near-interface N_O plus F in an a-HfO₂/a-In₂O₃ stack, within non-crystalline In₂O₃, 2.3 Å from interface no. 1
functional: TASK
remark: one site in one model; includes a wider rearrangement of the stack; the same calculation in HSE06 missed its lab check
(+4/+3) charge transition level above the VBM of amorphous In₂O₃: 1.00 eV